Calculated properties

Formula & Case & Theory & ¹³C hyperfine tensor eigenvalue with the smallest absolute value [MHz] & Intermediate-magnitude principal value of the ¹³C hyperfine tensor [MHz] & Principal ¹³C hyperfine coupling constant of largest magnitude [MHz] & Core-polarization contribution to the ¹³C isotropic hyperfine coupling constant [MHz] \\
\hline
3C-SiC & beryllium replacing silicon, 3C polytype, charge -1, spin 1/2, about C3v symmetry, nucleus: C with 1 Be at 1.82 Å and 3 Si at 1.85 to 1.86 Å, 3.22 Å from the atom with the most spin, mean of 3 alike & HSE06 & 5.47 & 5.61 & 17.7 & -4.09 \\